Computed values

WSnTe4 (Imma, No. 74); GGA-PBEsol; density of states within about 0.4 eV of the Fermi level: 0.537 states/eV per atom; shear modulus (Hill average): 14.29 GPa; Young's modulus (Hill average): 35.19 GPa; Poisson's ratio (Hill average): 0.231; longitudinal speed of sound in a polycrystal: 2.373 km/s; transverse speed of sound in a polycrystal: 1.404 km/s
ordered Hf0.5Ti0.5N (C2/m, No. 12), tungsten incorporated on the hafnium sublattice, x_W = 25%; GGA-PBE; density of states within about 0.4 eV of the Fermi level: 0.369 states/eV per atom
Ti3Mo2WSe12 (P-62m, No. 189); GFN1-xTB (tight binding) (remark: doubtful: it relaxed to a cell whose proportions differ from the given one's by over 8%); density of states within about 0.4 eV of the Fermi level: 0.571 states/eV per atom; highest zone-centre vibration of the computed cell: 283.6 cm⁻¹; energy of mixing from TiMoSe4 and TiWSe4 in the P-6m2 structure: 0.642 meV/atom
Hf3CN2 (P6_322, No. 182); GGA-PBE; density of states within about 0.4 eV of the Fermi level: 0.270 states/eV per atom
Nb2VN3 (P-6m2, No. 187); GGA-PBEsol; density of states within about 0.4 eV of the Fermi level: 0.204 states/eV per atom
Hf4ZrTi2IrSi8 (Pm, No. 6); LDA; density of states within about 0.4 eV of the Fermi level: 0.445 states/eV per atom
ordered Hf0.75Zr0.25Mn2 (P3m1, No. 156); GGA-PBEsol (remark: doubtful: a missing or small moment may come from starting with too little spin, or none); density of states within about 0.4 eV of the Fermi level: 1.337 states/eV per atom
L12 Pt3Cd, lead incorporated on the cadmium sublattice, substitution level 1/8; r²SCAN; density of states within about 0.4 eV of the Fermi level: 0.771 states/eV per atom
TiNbH4 (R-3m, No. 166), neutral hydrogen vacancy (4-fold site), periodic cell with 24 atoms; revPBE; density of states within about 0.4 eV of the Fermi level: 0.423 states/eV per atom
La2Mn3Ir3Ge4 (P2/m); GGA-PBEsol; density of states within about 0.4 eV of the Fermi level: 0.642 states/eV per atom; spin polarisation near the Fermi level: -44.29 %; largest spin moment on one atom: 2.482 μB
SrZrNi4P4 (C2/m, No. 12); GGA-PBE; density of states within about 0.4 eV of the Fermi level: 0.363 states/eV per atom
Ge3Si2C (Cm, No. 8); MS2; density of states within about 0.4 eV of the Fermi level: 0.077 states/eV per atom
alpha-zirconium; GGA-PBEsol; density of states within about 0.4 eV of the Fermi level: 1.170 states/eV per atom
HfB2 (hafnium diboride) (P-3m1, No. 164); GGA-PBE; density of states within about 0.4 eV of the Fermi level: 0.085 states/eV per atom
NbMoS2Se2 (P3m1), neutral S-on-Mo antisite, 24-atom cell; GFN1-xTB (tight binding) (remark: doubtful: it relaxed to a cell whose proportions differ from the given one's by over 8%); density of states within about 0.4 eV of the Fermi level: 0.734 states/eV per atom
ordered Sn0.125Si0.875 (P3m1, No. 156); r²SCAN; density of states within about 0.4 eV of the Fermi level: 0.070 states/eV per atom
Rh3Pb2Se2 (R-3m, No. 166); GGA-PBEsol; density of states within about 0.4 eV of the Fermi level: 0.485 states/eV per atom
NbZrO4 (P-4m2, No. 115), fluorine incorporated on the oxygen sublattice (next to 2 Zr), substitution level 1/16; GGA-PBE; density of states within about 0.4 eV of the Fermi level: 0.473 states/eV per atom
C15 ZrMo2 (Fd-3m); GGA-PBE; density of states within about 0.4 eV of the Fermi level: 0.614 states/eV per atom
HfNbCN (P4/mmm, No. 123), neutral nitrogen vacancy, (001) biaxial strain ε = +1.5% (indexed on the ordered crystal's axes), 32 atoms per cell; AM05; density of states within about 0.4 eV of the Fermi level: 0.360 states/eV per atom
CdGeN2 (P3m1), under +1% of biaxial strain in the (0001) plane (on the ordered crystal's own axes); GGA-PBE (remark: doubtful); density of states within about 0.4 eV of the Fermi level: 0.135 states/eV per atom
Co2AlFe (P4/mmm); GGA-PBE (remark: doubtful: the average over energy may be far from the value at the Fermi level itself, and can even change the other way); density of states within about 0.4 eV of the Fermi level: 0.500 states/eV per atom; spin polarisation near the Fermi level: -0.74 %
TaSiCSn (Pmm2, No. 25), neutral silicon on the carbon site, periodic cell with 32 atoms; GGA-PBE; density of states within about 0.4 eV of the Fermi level: 0.363 states/eV per atom
NbC (niobium(IV) carbide) (I4/mmm, No. 139), sulfur incorporated on the carbon sublattice, 12.5% S doping, +1.6% biaxial strain in the (001) plane; GGA-PBEsol; density of states within about 0.4 eV of the Fermi level: 0.310 states/eV per atom